crystal	space group	functional	conduction-band effective mass [m₀]
monoclinic Cs$_2$Rb$_4$Zn$_2$O$_5$	C2/m, No. 12	r²SCAN	0.41
triclinic PdVF$_6$	P-1, No. 2	r2SCAN+U	4.70
K3Ho3PaS8	R-3m	r2SCAN+rVV10	0.85
Na2Pb3PuS6	C2/m	r2SCAN+rVV10	12.00
AgV2(PO4)3	R-3c	r2SCAN+U	23.00
monoclinic C$_{18}$H$_{11}$F	P2$_1$, No. 4	r2SCAN+rVV10	5.00
tetragonal Li$_2$PbZrF$_8$	I-4, No. 82	r²SCAN	25.00
monoclinic PbAtBr$_2$	C2/m, No. 12	r2SCAN+rVV10	2.70
rhombohedral PbZn(SO$_4$)$_2$	R-3, No. 148	r²SCAN	0.97
monoclinic BePuF$_5$	C2/c, No. 15	r²SCAN	41.00
monoclinic trisodium niobate	P2/c, No. 13	r²SCAN	4.70
orthorhombic ZnNiPdO$_4$	Imma, No. 74	r2SCAN+U	0.57